## orthorhombic FeMg2O4 [Fddd, #70]
AM05+U results
density of states N(E) averaged over approximately EF ± 0.4 eV: 0.449 states/eV per atom
electron spin polarization in an energy window around EF: 97.12 %
largest on-site spin moment: 3.900 Bohr magnetons

## rhombohedral IrAl15Pd16 [R3, #146]
DFT-r2SCAN results
density of states N(E) averaged over approximately EF ± 0.4 eV: 0.358 states/eV per atom

## trigonal Al3Pt2 [P-3m1, #164], Bi-for-Pt substitution (Bi_Pt), 1 in every 12 substituted
DFT-HSE06 results
density of states N(E) averaged over approximately EF ± 0.4 eV: 0.196 states/eV per atom

## hexagonal Pt2YGe [P63/mmc, #194], neutral Pt vacancy (V_Pt), 32 atoms/cell
MGGAC results
density of states N(E) averaged over approximately EF ± 0.4 eV: 0.397 states/eV per atom

## Ir4Cu [I4/m], Ag substituting for Cu, 1 in 8
DFT-PBEsol results
density of states N(E) averaged over approximately EF ± 0.4 eV: 0.935 states/eV per atom

## triclinic Ti2Hf5C7 [P-1, #2], P-for-C substitution (P_C) (site 2 of 4), 1 in every 14 substituted
DFT-r2SCAN results
density of states N(E) averaged over approximately EF ± 0.4 eV: 0.147 states/eV per atom

## monoclinic SnV2HfS8 [Pm, #6]
DFT-r2SCAN results
density of states N(E) averaged over approximately EF ± 0.4 eV: 0.361 states/eV per atom
electron spin polarization in an energy window around EF: 77.57 %
largest on-site spin moment: 1.241 Bohr magnetons

## orthorhombic AlNi4Ge [Pmc21, #26], In-for-Al substitution (In_Al), 1 in every 4 substituted
DFT-r2SCAN results
density of states N(E) averaged over approximately EF ± 0.4 eV: 0.527 states/eV per atom

## tetragonal AlCoNb [I4mm, #107], vanadium-for-Nb substitution, 1 in every 9 substituted
DFT-HSE06 results
density of states N(E) averaged over approximately EF ± 0.4 eV: 0.338 states/eV per atom
electron spin polarization in an energy window around EF: -6.98 %
total spin moment per cell: 16.1 Bohr magnetons
largest on-site spin moment: 1.726 Bohr magnetons

## orthorhombic IrBa [Pnma, #62]
DFT-r2SCAN results
density of states N(E) averaged over approximately EF ± 0.4 eV: 0.523 states/eV per atom

## monoclinic AlCo2FeC [P2/m, #10], Mn-for-Fe substitution (Mn_Fe), 1 in every 6 substituted
DFT-PBEsol results
density of states N(E) averaged over approximately EF ± 0.4 eV: 0.799 states/eV per atom
electron spin polarization in an energy window around EF: -18.12 %
total spin moment per cell: 6.77 Bohr magnetons
largest on-site spin moment: 1.347 Bohr magnetons

## tetragonal CrWNb2C2 [P4mm, #99], neutral Nb on the W site (Nb_W), 24 atoms/cell
MS1 results
density of states N(E) averaged over approximately EF ± 0.4 eV: 0.465 states/eV per atom